compound  symmetry  case  functional  remark  result
Mn3Pt  P63/mmc  (0001) surface, 4.0 Å film  PBEsol  doubtful  Fermi-level density of states 1.315 states/eV per atom
β-tin-type InSb  No. 119  (100)-oriented surface, slab thickness = 9.0 Å  r2SCAN  doubtful  Fermi-level density of states 0.369 states/eV per atom
NiSi  No. 59  (010)-oriented surface, slab thickness = 9.8 Å  PW91  -  Fermi-level density of states 0.370 states/eV per atom
NbFeSe₄  No. 8  two-dimensional crystal, 3-layer  r2SCAN+rVV10  doubtful  Fermi-level density of states 0.237 states/eV per atom
1T-TiSSe  P3m1  sheet, 2 layers  LDA  -  Fermi-level density of states 0.272 states/eV per atom
W  Im-3m  (111) surface, 10.1 Å film  PBE  -  Fermi-level density of states 0.646 states/eV per atom
SnTiS₂Se₂  No. 10  -  RPBE  -  Fermi-level density of states 0.258 states/eV per atom
Ga₂ZnNi  No. 164  -  PBEsol  -  Fermi-level density of states 0.502 states/eV per atom; average band velocity magnitude at EF 7.989 10⁵ m/s